Crystal & Case & Method & Remark & Result \\
\hline
oxygen vacancy near the a-Al2O3/a-InGa3Zn2O8 interface & 5.1 Å into the amorphous Al2O3 from interface 2, total charge 0, reaction: the O vacancy + H2 → 2 H on its cations & r²SCAN+rVV10 & one path at one site in one model; not checked against measurements & TS energy referenced to the separated reactants, neutral site and gas-phase H2 1.26 eV; final-state energy relative to the isolated neutral site and gas-phase H2 -0.42 eV \\
oxygen vacancy near the a-SiO2/a-InGaZnO4 interface (model 2) & 2.1 Å into the amorphous InGaZnO4 from interface 2, total charge 0, reaction: the O vacancy + H2 → 2 H on its cations & HISS & one path at one site in one model; the H2 is bound to the site; not checked against measurements & TS energy referenced to the separated reactants, neutral site and gas-phase H2 1.33 eV; final-state energy relative to the isolated neutral site and gas-phase H2 -0.26 eV \\
oxygen vacancy near the interface of silicon (001) with Si4O5N2 & 0.8 Å into the amorphous Si4O5N2 from interface 1, total charge 0, reaction: among the atoms of Si-Si + H2, a step that breaks H-H and forms Si-H and Si-H & HISS & one path at one site in one model; a more direct path may be much lower; not checked against measurements & TS energy referenced to the separated reactants, neutral site and gas-phase H2 1.12 eV \\
V_O near the interface of an amorphous Al2O3 layer on bixbyite In2O3(001) & 0.1 Å into the bixbyite In2O3 from interface 2, total charge 0, reaction: the O vacancy + H2 → 2 H on its cations & RPBE & one path at one site in one model; may include a change elsewhere in the stack; more than one step, with one saddle converged; not checked against measurements & TS energy referenced to the separated reactants, neutral site and gas-phase H2 2.06 eV \\
regular Si-O bond near the interface of SiO2 on the polar faces of 4H-SiC & 0.1 Å into the amorphous SiO2 from interface 1, the Si face, (0001), of 4H-SiC against SiO2, total charge 0, reaction: Si-O + H2 → Si-H + H-O & HISS & one path at one site in one model; not checked against measurements & TS energy referenced to the separated reactants, neutral site and gas-phase H2 2.64 eV; final-state energy relative to the isolated neutral site and gas-phase H2 1.75 eV \\
oxygen vacancy near the a-HfO2/a-InGaZnO4 interface & 1.5 Å into the amorphous HfO2 from interface 2, total charge 0, reaction: the O vacancy + H2 → 2 H on its cations & r²SCAN+rVV10 & one path at one site in one model; not checked against measurements & TS energy referenced to the separated reactants, neutral site and gas-phase H2 1.05 eV; final-state energy relative to the isolated neutral site and gas-phase H2 0.03 eV \\
oxygen vacancy near the interface of silicon (001) with SiO2 & 0.0 Å into the Si from interface 1, total charge 0, reaction: Si-Si + H2 → Si-H + H-Si & r²SCAN+rVV10 & one path at one site in one model; not checked against measurements & TS energy referenced to the separated reactants, neutral site and gas-phase H2 2.22 eV \\
oxygen vacancy near the a-HfO2/a-InGaZn4O7 interface & 0.6 Å into the amorphous InGaZn4O7 from interface 1, total charge 0, reaction: the O vacancy + H2 → 2 H on its cations & HISS & one path at one site in one model; the H2 is bound to the site; not checked against measurements & TS energy referenced to the separated reactants, neutral site and gas-phase H2 1.29 eV \\
O vacancy close to the o-Hf0.5Zr0.5O2(100)/a-Al2O3 heterointerface & 0.0 Å into the amorphous Al2O3 from interface 1, total charge 0, reaction: among the atoms of the O vacancy + H2, a step that breaks Al-H and Al-H and forms Zr-H and Hf-H & HISS & one path at one site in one model; a more direct path may be much lower; a higher saddle may be missing; more than one step, with one saddle converged; not checked against measurements & TS energy referenced to the separated reactants, neutral site and gas-phase H2 -0.27 eV \\
O vacancy near the interface of m-HfO2(001) on a-SiO2 & 6.0 Å into the amorphous SiO2 from interface 1, total charge 0, reaction: Si-Si + H2 → Si-H + H-Si & r²SCAN+rVV10 & one path at one site in one model; an end point may not be fully relaxed; not checked against measurements & TS energy referenced to the separated reactants, neutral site and gas-phase H2 2.42 eV; final-state energy relative to the isolated neutral site and gas-phase H2 -0.09 eV \\
ordinary bond between two As atoms in the near-interface region of Al2O3 on (001)-oriented, As-terminated In0.5Ga0.5As & 1.2 Å into the In0.5Ga0.5As from interface 1, the upper As-terminated (001) face of In0.5Ga0.5As against Al2O3, total charge 0, reaction: among the atoms of As-As + H2, a step that breaks As-As and H-H and forms As-H and As-H & r²SCAN+rVV10 & one path at one site in one model; a more direct path may be much lower; not checked against measurements & TS energy referenced to the separated reactants, neutral site and gas-phase H2 1.08 eV \\
regular network Al-O bond near the interface of a-InGaZnO4 with an a-Al2O3 overlayer & 0.3 Å into the amorphous InGaZnO4 from interface 1, total charge 0, reaction: among the atoms of Al-O + H2, a step that breaks In-O, Zn-O, Zn-O and H-H and forms Zn-O, Zn-H, Zn-O and O-H & HSE06 hybrid DFT & one path at one site in one model; a more direct path may be much lower; not checked against measurements & TS energy referenced to the separated reactants, neutral site and gas-phase H2 2.26 eV \\
oxygen vacancy near the a-HfO2/a-In2O3 interface & 0.7 Å into the amorphous HfO2 from interface 2, total charge 0, reaction: the O vacancy + H2 → 2 H on its cations & HSE06 hybrid DFT & one path at one site in one model; the H2 is bound to the site; may include a change elsewhere in the stack; not checked against measurements & TS energy referenced to the separated reactants, neutral site and gas-phase H2 0.85 eV; final-state energy relative to the isolated neutral site and gas-phase H2 -0.21 eV \\
an O vacancy near the interface of Al2O3 on Al0.25Ga0.75N(0001) & 0.8 Å into the amorphous Al2O3 from interface 1, the Ga face, (0001), of Al0.25Ga0.75N against Al2O3, total charge 0, reaction: the O vacancy + H2 → 2 H on its cations & r²SCAN+rVV10 & one path at one site in one model; an end point may not be fully relaxed; more than one step, with one saddle converged; not checked against measurements & TS energy referenced to the separated reactants, neutral site and gas-phase H2 1.40 eV \\
oxygen vacancy near the a-ZrO2/a-SiO2 interface & 0.3 Å into the amorphous ZrO2 from interface 1, total charge 0, reaction: the O vacancy + H2 → 2 H on its cations & HSE06 hybrid DFT & one path at one site in one model; the H2 is bound to the site; not checked against measurements & TS energy referenced to the separated reactants, neutral site and gas-phase H2 0.70 eV; final-state energy relative to the isolated neutral site and gas-phase H2 -0.61 eV \\
oxygen vacancy (V_O) in the vicinity of the Al2O3/GaN(0001) interface & 2.7 Å into the amorphous Al2O3 from interface 1, the Ga face, (0001), of GaN against Al2O3, total charge 0, reaction: the O vacancy + H2 → 2 H on its cations & HISS & one path at one site in one model; not checked against measurements & TS energy referenced to the separated reactants, neutral site and gas-phase H2 0.88 eV; final-state energy relative to the isolated neutral site and gas-phase H2 -0.94 eV \\